First-principles data

We ran r2SCAN meta-GGA on an Au2 Ge2 Sr1(1 0 1) slab (I4/mmm) (outermost layer Sr, subsurface Au) and found that its work function is 2.1 eV.
We ran r2SCAN meta-GGA on a C15b LaMgNi$_4$(1 1 1) slab (outermost layer half a plane of Mg, subsurface 3 Ni) and found that its work function is 3.7 eV.
We ran r2SCAN meta-GGA on a Ce1 Mg2 Ni9(10$\bar{1}$1) slab (R$\bar{3}$m) (outermost layer Ce, subsurface Ni) and found that its work function is 2.9 eV.
When the (001) surface of V3Au2 (I4/mmm) (ending in Au over V) is calculated with r2SCAN meta-GGA, the work function is 4.4 eV.
When hexagonal TmFe4B(0001) surface (P6/mmm) (top layer 3 Fe, then TmB2) is calculated with r2SCAN meta-GGA, the work function is 4.7 eV.
We ran r2SCAN meta-GGA on a La1 P1 S1(1 0 0) slab (Pnma) (outermost layer P, subsurface LaS) and found that its work function is 3.4 eV.
When a Ba8 Cu1 In2(1 0 0) slab (C2/m) (outermost layer half a plane of Cu, subsurface Ba) is calculated with r2SCAN meta-GGA, the work function is 2.2 eV.
When a Ba1 Pt1 Sn3(0 0 1) slab (I4mm) (outermost layer half a plane of Ba, subsurface Sn) is calculated with r2SCAN meta-GGA, the work function is 2.7 eV.